1. hydroxylated rutile SnO2(110), with 4.7 terminal OH and 4.7 bridging OH per nm², reaction O-H* + HfCp(NMe2)3 → O-Hf(C5H5)(NMe2)2* + HNMe2 (HfCp(NMe2)3 = (cyclopentadienyl)tris(dimethylamido)hafnium), 1.29 nm² cell: r²SCAN+rVV10 (remark: sensitive to the slab's thickness) length of the new Hf-O bond in the product 2.08 Å
2. bare TiSi2(001) in the C54 phase, reaction C5H4N* + H2 → pyridine + H* at a full inhibitor layer of pyridine (bound by pyridine → C5H4N* + H*; 3.8 per nm²), 1.57 nm² cell, gas at 10 Pa: transition-state theory on rev-vdW-DF2//r²SCAN+rVV10 (remark: r2SCAN+rVV10 missed its lab check on layers' densities and losses; may be too slow, as its settled product isn't used; other bonds change too; the slab has a lower form) Arrhenius activation energy of desorption of the gaseous product (250 °C) 1.15 eV, log10 of the rate constant of desorption of the gaseous product in s⁻¹ (250 °C) 6.0
3. clean Cu(110), reaction Ru(EtCp)2 → C14H17Ru* + H* (by C-H scission; Ru(EtCp)2 = bis(ethylcyclopentadienyl)ruthenium), 1.08 nm² cell, gas at 10 Pa: transition-state theory on optB88-vdW//r²SCAN+rVV10 (remark: r2SCAN+rVV10 missed its lab check on sticking probabilities) log10 of the reverse rate constant in s⁻¹ (250 °C) 4.3, log10 of the reaction probability per collision (250 °C) -2.9
4. TiN(100) (clean surface), reaction [C6H6N]* + GaCl3 → Cl* + [C6H6N]GaCl2 at a full inhibitor layer of aniline (bound by aniline → C6H6N* + ½ H2; 4.5 per nm²), 1.78 nm² cell: rev-vdW-DF2//r²SCAN+rVV10 (remark: not checked against measurements) reaction energy (from the separated reactants to the adsorbed products) 0.38 eV, reaction energy (from the separated reactants to the separated products) 0.57 eV
5. amorphous HfO2 with 6.7 F per nm², HfCl4 adsorbed, 1.19 nm² cell: transition-state theory on rev-vdW-DF2//r²SCAN+rVV10 (remark: not checked against measurements; includes a rearrangement of the surface; one patch of a glass that a learned potential made; the slab has a lower form) Arrhenius activation energy of molecular desorption (250 °C) 1.30 eV, log10 of the rate constant of molecular desorption in s⁻¹ (150 °C) 2.1, log10 of the rate constant of molecular desorption in s⁻¹ (250 °C) 5.1, log10 of the rate constant of molecular desorption in s⁻¹ (350 °C) 7.1, log10 of the rate constant of molecular desorption in s⁻¹ (450 °C) 8.5
6. a-Ta2O5 with a surface OH coverage of 4.7 per nm², reaction O-H* + MoCl5 → O-MoCl4* + HCl at a full inhibitor layer of trimethoxy(propyl)silane (bound by Si(nPr)(OMe)3 + H* → SiC5H13O2* + CH4O; 1.6 per nm²), 1.27 nm² cell: optB88-vdW//r²SCAN+rVV10 (remark: not checked against measurements; one patch of a glass that a learned potential made; the slab has a lower form) transition-state energy (relative to the separated reactants) -0.05 eV, activation barrier (from the adsorbed state) 1.24 eV, shift of the transition-state energy by the inhibitor (inhibited less uninhibited surface, each at its best site) 2.06 eV, reaction energy (from the separated reactants to the separated products) -0.39 eV
7. clean Co(0001), reaction Si(nPr)(OMe)3 → C6H15O3Si* + H* (by C-H scission; Si(nPr)(OMe)3 = trimethoxy(propyl)silane), 1.47 nm² cell, gas at 10 Pa: transition-state theory on r²SCAN+rVV10 (remark: this method missed its lab check on sticking probabilities) Arrhenius activation energy of the reaction from the adsorbed state (250 °C) 0.70 eV, log10 of the prefactor of the reaction from the adsorbed state in s⁻¹ (250 °C) 12.6, log10 of the rate constant of the reaction from the adsorbed state in s⁻¹ (250 °C) 5.9, log10 of the reverse rate constant in s⁻¹ (250 °C) 5.3, log10 of the reaction probability per collision (250 °C) -0.5
8. α-cristobalite SiO2(101) surface with 4.9 Si-H groups per nm², tetrakis(ethylmethylamido)hafnium adsorbed, 1.63 nm² cell: HSE06-D3(BJ)//r²SCAN+rVV10 (remark: not checked against measurements) molecular adsorption energy (negative if bound) -0.86 eV
9. Si(100)-(2×1):NH2,H (one pair per dimer, NH2 confined to one side of the dimer row), reaction Si-H* + MoCl5 → Si-Cl* + MoHCl4 at a full inhibitor layer of butanethiol (bound by BuSH + NH2* → C4H9S* + NH3; 3.4 per nm²), 1.18 nm² cell, gas at 10 Pa: transition-state theory on r²SCAN+rVV10 (remark: not checked against measurements; from a constrained structure, not a true saddle; the true top may be higher; with estimated vibrations) log10 of the prefactor of the reaction from the adsorbed state in s⁻¹ (400 °C) 10.6, log10 of the rate constant of the reaction from the adsorbed state in s⁻¹ (400 °C) 6.2, log10 of the reverse rate constant in s⁻¹ (400 °C) 8.7, log10 of the reaction probability per collision (400 °C) -6.5
10. clean W(110), reaction AlCl3 → AlCl2* + Cl* at a full inhibitor layer of butanethiol (bound by BuSH → C4H9S* + ½ H2; 6.1 per nm²), 1.48 nm² cell: rev-vdW-DF2//r²SCAN+rVV10 (remark: not checked against measurements; the inhibitors move aside, over an unknown barrier) reaction energy (from the separated reactants to the adsorbed products) 0.43 eV
11. amorphous Si3N4 with 4.3 × 10¹⁴ F/cm² and 4.3 × 10¹⁴ NH/cm², tetrakis(tert-butoxo)hafnium adsorbed, 1.16 nm² cell: optB88-vdW//r²SCAN+rVV10 (remark: not checked against measurements; crowded by its periodic images; one patch of a glass that a learned potential made; the slab has a lower form) molecular adsorption energy (negative if bound) -1.61 eV
12. model of the native oxide film on cobalt, wurtzite CoO(0001) with bridging OH at a surface density of 5.7 nm⁻², reaction O-H* + HfCp2Me2 → O-Hf(C5H5)2Me* + CH4 (HfCp2Me2 = bis(cyclopentadienyl)dimethylhafnium), 1.40 nm² cell, gas at 10 Pa: transition-state theory on r²SCAN+rVV10 (remark: not checked against measurements) Arrhenius activation energy of desorption of the gaseous product (250 °C) 0.28 eV, log10 of the prefactor of desorption of the gaseous product in s⁻¹ (250 °C) 14.3, log10 of the rate constant of desorption of the gaseous product in s⁻¹ (250 °C) 11.7